Bi$_{6}$RuO$_{12}$ [No. 148] | HSE06 | total magnetic moment per atom: 0.11 μB per atom
Hf$_{4}$C$_{3}$O [No. 166] | BEEF-vdW | volume per atom: 12.5 Å^3/atom
HgFr$_{4}$P$_{2}$ [No. 166] | PET-MAD-S 1.6 (machine-learned potential) | wavenumber of the lowest-lying optical phonon at the Brillouin zone centre (negative if imaginary): 28.05 cm-1
C$_{3}$Si$_{7}$ [No. 8], +2.4% (001) biaxial strain | GFN1-xTB (tight binding) | N(E) within ~0.2 eV of E$_{F}$: 0.040 states/eV per atom | energy relative to the unstrained structure: 13.03 meV per atom | mean in-plane stress σ$_{∥}$ (positive = tensile): 5.767 GPa
WRuO$_{4}$ [No. 109] | PBEsol | formation enthalpy: -1.67 eV/atom
Sr2Pd2Ag [C2/c] | MACE-MPA-0 (machine-learned potential) | formation enthalpy: -0.55 eV/atom
ordered Hf$_{0.5}$Ti$_{1.5}$SiC$_{3}$ [No. 156] | MACE-MPA-0 (machine-learned potential) | volume per atom: 12.7 Å^3/atom
Cr$_{2}$MoGe [No. 40] | LDA | N(E) within ~0.2 eV of E$_{F}$: 0.716 states/eV per atom